When Ni₂MgF₆ (P4₂/mnm) is calculated with r2SCAN meta-GGA, the crystal density is 4.30 g/cm^3, the decomposition energy (negative if stable) is 4 meV atom⁻¹ and the crystal binding energy relative to isolated atoms is 4.58 eV per atom. We ran r2SCAN meta-GGA on AgPS (Pnma) and found that its crystal density is 4.55 g/cm^3, its decomposition energy (negative if stable) is 35 meV atom⁻¹ and its crystal binding energy relative to isolated atoms is 3.23 eV per atom. When Mo₂Sc₅ (I4/mmm) is calculated with r2SCAN meta-GGA, the crystal density is 4.51 g/cm^3, the decomposition energy (negative if stable) is 50 meV atom⁻¹, the crystal binding energy relative to isolated atoms is 4.44 eV per atom and the DOS at EF is 0.63 per eV per atom. When Bi₃Ba₅O (I4/mcm) is calculated with r²SCAN+rVV10, the crystal density is 6.40 g/cm^3, the decomposition energy (negative if stable) is 4 meV atom⁻¹ and the crystal binding energy relative to isolated atoms is 3.99 eV per atom. When SnCo₂Ho₂C (Immm) is calculated with r2SCAN meta-GGA, the crystal density is 9.02 g/cm^3, the decomposition energy (negative if stable) is 115 meV atom⁻¹ and the DOS at EF is 0.57 per eV per atom. When Pd₅Y₃ (P6̄2m) is calculated with r²SCAN+rVV10, the crystal density is 8.34 g/cm^3, the decomposition energy (negative if stable) is 31 meV atom⁻¹, the crystal binding energy relative to isolated atoms is 5.30 eV per atom and the DOS at EF is 0.48 per eV per atom. When Pt₅Ge (C2/m) is calculated with DFT-LDA, the crystal density is 19.63 g/cm^3, the decomposition energy (negative if stable) is 24 meV atom⁻¹ and the DOS at EF is 0.74 per eV per atom. When SrV3O6 (Immm) is calculated with r2SCAN meta-GGA, the crystal density is 4.98 g/cm^3, the decomposition energy (negative if stable) is 159 meV atom⁻¹ and the crystal binding energy relative to isolated atoms is 5.97 eV per atom. We ran r²SCAN+rVV10 on Cu₂SiSeS₂ (Imm2) and found that its crystal density is 4.51 g/cm^3, its decomposition energy (negative if stable) is 3 meV atom⁻¹ and its crystal binding energy relative to isolated atoms is 4.15 eV per atom. We ran r2SCAN meta-GGA on Bi₂Ni₂Pr (P4/nmm) and found that its crystal density is 10.32 g/cm^3, its decomposition energy (negative if stable) is 121 meV atom⁻¹ and its DOS at EF is 0.43 per eV per atom. We ran r2SCAN meta-GGA on Ac2O3 (P-3m1) and found that its crystal density is 9.09 g/cm^3, its decomposition energy (negative if stable) is -464 meV atom⁻¹ and its crystal binding energy relative to isolated atoms is 6.71 eV per atom. In the lab, it shows a density of 9.19 g/cm³ (hexagonal, 293 K). When AlGaZnS₄ (I4̄) is calculated with r²SCAN+rVV10, the crystal density is 3.35 g/cm^3, the decomposition energy (negative if stable) is 12 meV atom⁻¹ and the crystal binding energy relative to isolated atoms is 4.00 eV per atom.